Simulation summary

Mo2S8VW [P-6m2, hexagonal], neutral point defect O_i, 36-atom supercell, referenced to the pure elements | HSE06+D3(BJ) (remark: doubtful: it includes the strain energy of another functional's geometry) | formation enthalpy: 1.1 eV
Ge6Si5Sn5 [P1, triclinic], neutral point defect Sn_Ge (site 5 of 6), 32-atom supercell, referenced to the pure elements | DFT (LDA) (remark: doubtful: it includes the strain energy of another functional's geometry) | formation enthalpy: -0.2 eV
CoLa2Si [R3m, rhombohedral], neutral point defect v_Si, 28-atom supercell, referenced to the pure elements | DFT-HSE06 (remark: doubtful: it includes the strain energy of another functional's geometry) | formation enthalpy: 2.9 eV
Au12CuIn3 [Amm2, orthorhombic], neutral point defect N_i, 32-atom supercell, referenced to the pure elements | r²SCAN+D3(BJ)-ATM | formation enthalpy: 2.9 eV
Hf2Sn2S5Se3 [Pm], neutral Sn-on-S antisite (site 2 of 5), 24-atom cell, from the pure elements | DFT-r2SCAN (remark: doubtful: it includes the strain energy of another functional's geometry) | formation enthalpy: 4.2 eV
Cd3Zr [Pm-3m, cubic], neutral point defect Cd_Zr, supercell of 32 atoms, under cadmium-rich conditions | r²SCAN+D3(BJ)-ATM | formation enthalpy: 0.4 eV
Ru2Si [C2/m], neutral Ru vacancy (12-fold site), 36-atom cell, Si-rich | DFT-HSE06 (remark: doubtful: it includes the strain energy of another functional's geometry) | formation enthalpy: 2.1 eV
Au5In8Sb2 [Cm], neutral In vacancy (site 3 of 8), 45-atom cell, from the pure elements | DFT-HSE06 (remark: doubtful: it includes the strain energy of another functional's geometry) | formation enthalpy: 0.5 eV